First-principles data

half-Heusler ThRhSb
functional: r²SCAN
bulk modulus B: 120 GPa

LiSrSb [Pnma]
functional: G0W0@HSE06 with spin-orbit coupling
signed inversion gap at the G0W0 level (negative when bands are inverted): 2.13 eV
G0W0 class margin: 2.13 eV